Computed values

Ir3VCa2 (P6_3/mmc) by r2SCAN → ρa(300 K) 41 μΩ cm, resistivity parallel to c at 300 K 28 μΩ cm